DFT results

Formula, Symmetry, Method, Remark, Highest Γ-point phonon frequency [cm⁻¹]
tetragonal PdTa₅, P4/mmm, PET-OMat-S (machine-learned potential), without LO-TO splitting, 168
trigonal Ti₂NbTa₃C₆, P3m1, DFT (PBEsol), without LO-TO splitting, 713